W5Pd4Se (P4/mmm) | r²SCAN, with independent particles | imaginary refractive index k of the film at 248 nm 2.61 | n (film, λ = 248 nm) 2.25
AlZn₃Cu₄ (Im3̄m, No. 229) | r²SCAN, from the Fermi surface | average unscreened plasma frequency 8.32 eV
Pb₄GeTe₅ (R3m, No. 160) | HSE06 | calculated Eg 1.14 eV
ZnIr₅NiLi₃ (Cm, No. 8) | PBEsol | net magnetization 0.00 μB/atom